- CH3CO* dissociation to CH3C* + O* on the NiSi(111) surface exposing both Ni and Si: optB88-vdW//rev-vdW-DF2 (remark: the same calculation in rev-vdW-DF2 missed its lab check) forward barrier E_a,fwd, referenced to the adsorbed reactant 0.57 eV
- reaction Ru(cyclo[CCHCHCHCH])(Cp)* → Ru(Cp)* + cyclo[CCHCHCHCH]* on Ru(0001): rev-vdW-DF2 (remark: this method missed its lab check) forward barrier E_a,fwd, referenced to the adsorbed reactant 0.79 eV
- Ti(CH3C(CH2)CH3)F3* → TiF3* + CH3C(CH2)CH3* on the Al-terminated γ-TiAl(110) surface: rev-vdW-DF2 (remark: this method missed its lab check) forward barrier E_a,fwd, referenced to the adsorbed reactant 0.79 eV
- Ta(CO)(a) → Ta(a) + CO(a) on the Al3Ta(110) surface terminated by Al: optB88-vdW//rev-vdW-DF2 (remark: the same calculation in rev-vdW-DF2 missed its lab check) forward barrier E_a,fwd, referenced to the adsorbed reactant 1.60 eV
- H-transfer step from adsorbed CH3C(O)N to the Cu(111) surface, CH3C(O)N* → CH2C(O)N* + H*: rev-vdW-DF2 (remark: this method missed its lab check) forward barrier E_a,fwd, referenced to the adsorbed reactant 1.86 eV
- H-transfer step from adsorbed SiH(CH3)2 to the Mo(110) surface, SiH(CH3)2* → Si(CH3)2* + H*: RPBE//rev-vdW-DF2 forward barrier E_a,fwd, referenced to the adsorbed reactant 0.16 eV
- scission of surface-bound CHCC(C)CHCHC into surface-bound CHCCCHCHC and a carbon adatom on Ir(211): r2SCAN+rVV10//rev-vdW-DF2 (remark: the same calculation in rev-vdW-DF2 missed its lab check; a much lower path may exist) forward barrier E_a,fwd, referenced to the adsorbed reactant 1.65 eV
- the reaction COH* → CO* + H* on Al/Sc-terminated Al3Sc(111): RPBE//rev-vdW-DF2 forward barrier E_a,fwd, referenced to the adsorbed reactant 0.59 eV
- SiF3I(ads) → SiF2I(ads) + F(ads) on Si-terminated PtSi(011) (axes b < a < c): r2SCAN+rVV10//rev-vdW-DF2 (remark: the same calculation in rev-vdW-DF2 missed its lab check; further bonds break past the saddle) forward barrier E_a,fwd, referenced to the adsorbed reactant 0.91 eV, TS energy vs. gas-phase reactant 0.51 eV
- surface reaction TaI(ads) → Ta(ads) + I(ads) on Si-terminated TaSi2(10-12): RPBE//rev-vdW-DF2 (remark: the surface itself rearranges) forward barrier E_a,fwd, referenced to the adsorbed reactant 1.83 eV
- F atom transfer from adsorbed MoF3 to the Si-terminated Mo3Si(110) surface, leaving MoF2*: rev-vdW-DF2 (remark: this method missed its lab check; further bonds break past the saddle) forward barrier E_a,fwd, referenced to the adsorbed reactant 0.08 eV
- the reaction SiHI3* → SiHI2* + I* on Si-terminated NiSi2(111): optB88-vdW//rev-vdW-DF2 (remark: the same calculation in rev-vdW-DF2 missed its lab check; the saddle is mainly another motion than the bond's breaking) forward barrier E_a,fwd, referenced to the adsorbed reactant 0.29 eV, TS energy vs. gas-phase reactant -0.54 eV
- Ru(cyclo[C(CHCH3)CHCHCHCH])* → Ru* + cyclo[C(CHCH3)CHCHCHCH]* on Al-terminated RuAl(100): rev-vdW-DF2 (remark: this method missed its lab check; DFT didn't follow the whole path; the saddle is mainly another motion than the bond's breaking) forward barrier E_a,fwd, referenced to the adsorbed reactant 1.15 eV
- reaction Cu(acac)2* → Cu(CH3C(O)CHC(CH2)O)(acac)* + H* on Al-terminated θ-CuAl2(001) precovered with 15.9 Al per nm², 1.83 nm² cell, acac: acetylacetonate: r2SCAN+rVV10//rev-vdW-DF2 (remark: the same calculation in rev-vdW-DF2 missed its lab check on clean surfaces' barriers; a bond is so stretched that an adsorbate may be little more than its pieces; an adsorbed state may be short-lived; it may split as it lands) forward barrier E_a,fwd, referenced to the adsorbed reactant 1.28 eV
- surface reaction CH3C_ads → CH3_ads + C_ads at the N/Ti-terminated (100) surface of TiN: RPBE//rev-vdW-DF2 forward barrier E_a,fwd, referenced to the adsorbed reactant 1.69 eV
- the reaction SiBr4* → SiBr3* + Br* on Si-terminated HfSi(210) (axes b < c < a): optB88-vdW//rev-vdW-DF2 (remark: the same calculation in rev-vdW-DF2 missed its lab check) forward barrier E_a,fwd, referenced to the adsorbed reactant 0.11 eV, TS energy vs. gas-phase reactant -0.89 eV
- I atom transfer from adsorbed SiI2 to the Si-terminated NbSi2(10-12) surface, leaving SiI*: RPBE//rev-vdW-DF2 (remark: the surface itself rearranges) forward barrier E_a,fwd, referenced to the adsorbed reactant 0.05 eV
- CoSi(100) surface reaction SiI3N(C(CH3)(NCH(CH3)2))(CH(CH3)2) → iPr-amd + SiI3 (Co/Si termination, all species adsorbed), iPr-amd: N,N'-diisopropylacetamidinate: RPBE//rev-vdW-DF2 (remark: an adsorbate has partly split; a lower, chelated state may have been missed; only an estimate, as no saddle converged) forward barrier E_a,fwd, referenced to the adsorbed reactant 1.65 eV
- elementary step Mo(NH2)Br* → MoBr* + NH2* on the Mo/N termination of β-Mo2N(001): r2SCAN+rVV10//rev-vdW-DF2 (remark: the same calculation in rev-vdW-DF2 missed its lab check; the program warned about an electronic state) forward barrier E_a,fwd, referenced to the adsorbed reactant 1.16 eV
- H-transfer step from adsorbed CH3OH to the Co(0001) surface, CH3OH* → CH3O* + H*: r2SCAN+rVV10//rev-vdW-DF2 (remark: the same calculation in rev-vdW-DF2 missed its lab check) forward barrier E_a,fwd, referenced to the adsorbed reactant 0.79 eV, TS energy vs. gas-phase reactant 0.09 eV
- SiH2OH* ⟶ SiHOH* + H* dissociation on the mixed Ru/Si-terminated (110) facet of RuSi (CsCl type): rev-vdW-DF2 (remark: this method missed its lab check) forward barrier E_a,fwd, referenced to the adsorbed reactant 0.51 eV
- decomposition of adsorbed SiI3N(C(CH3)(NCH3))(CH3) to adsorbed SiI2N(C(CH3)(NCH3))(CH3) and an adsorbed iodine atom on the silicon-terminated (111) surface of CoSi2: r2SCAN+rVV10//rev-vdW-DF2 (remark: the same calculation in rev-vdW-DF2 missed its lab check; a lower, chelated state may have been missed) forward barrier E_a,fwd, referenced to the adsorbed reactant 0.36 eV
- H-transfer step from adsorbed W(C2H5)Cl4 to the W(110) surface, W(C2H5)Cl4* → W(C2H4)Cl4* + H*: RPBE//rev-vdW-DF2 forward barrier E_a,fwd, referenced to the adsorbed reactant 1.20 eV
- RhCl(PF3)* dissociation into RhCl* and PF3* on N-precovered Rh(111) (6.0 N/nm²), surface cell area 1.01 nm²: rev-vdW-DF2 (remark: this method missed its lab check on clean surfaces' barriers; the layer has a lower arrangement that the search missed) forward barrier E_a,fwd, referenced to the adsorbed reactant 1.15 eV, change in transition-state energy from the clean surface, with both energies relative to the gas 1.04 eV